Within PBE0-D3(BJ)//ωB97X-D3(BJ), the gas-phase dissociative electron attachment e⁻ + C6F14 → n-C3F7⁻ + n-C3F7 (parent molecule: perfluorohexane) (remark: not checked against measurements) is found to have a thermodynamic threshold energy at 0 K of 1.55 eV.